With r2SCAN+SOC, we obtain for K4BeBi2 [R-3m] a CBM effective mass of 0.22 m0.
With GGA-PBEsol, we obtain for LaHfSbO<sub>6</sub> [P312] a CBM effective mass of 0.53 m0.